Simulation summary

With rev-vdW-DF2//r2SCAN+rVV10, we obtain for the etch step (*Ge)2SiF2 + HF(g) → (*Ge)SiF3 + *GeH (HF breaking the Si-Ge back bond; once the site has reacted with 1 F2; Ge in place of three of the site's Si neighbours) on Si(100)-(2×1), with one F on each dimer atom (1.18 nm² cell) (remark: not checked against measurements) an adsorption energy before reaction (negative if bound) of -0.27 eV and a reaction energy (from the separated reactants to the product) of -0.94 eV.